rev-vdW-DF2 gives Ta(HF)(NH)F4 on N-terminated ε-TaN(10-11) (remark: a bond is so stretched that an adsorbate may be little more than its pieces; some starts fell apart, so it may be short-lived) a shortest interfacial Ta–N bond, adsorbate Ta to surface N of 2.08 Å, a shortest Ta(adsorbate)–Ta(surface) bond length of 3.00 Å, a shortest interfacial F–Ta bond, adsorbate F to surface Ta of 2.05 Å, a shortest interfacial N–Ta bond, adsorbate N to surface Ta of 2.12 Å, an adsorbate F–H bond length of 0.95 Å and a length of the longest Ta-F bond within the adsorbed species of 2.16 Å.